Computed values

monoclinic HfO₂(001) fluorinated with 7.6 bridging F/nm², recoil ejection of Hf from the surface, kick along the outward normal to the Hf atom, which has 4 Hf-O and 2 Hf-F bonds to the surface and lies 1.13 Å below the highest atom, 1.06 nm² cell at 0 K, one trajectory after a recoil of 17.35 eV, the departing fragment being the kicked atoms with any ligands that hung on them, less any that have broken away by r²SCAN molecular dynamics (remark: may be off, as the trajectory didn't conserve energy well) -> Δz(t = 13.72 fs) of the outgoing fragment 0.58 Å, Δz(t = 25.44 fs) of the outgoing fragment 1.02 Å, Δz(t = 41.09 fs) of the outgoing fragment 1.55 Å, Δz(t = 58.63 fs) of the outgoing fragment 2.08 Å, Δz(t = 76.63 fs) of the outgoing fragment 2.53 Å, Δz(t = 103.55 fs) of the outgoing fragment 3.03 Å